Calculated properties

hybrid DFT (HSE06) run on SrSnGeSe4 in Ama2 finished: band gap by HSE06 = 1.87 eV
hybrid DFT (HSE06) run on Ba2CoCrO6 (barium cobalt chromium oxide) in No. 225 finished: band gap by HSE06 = 1.28 eV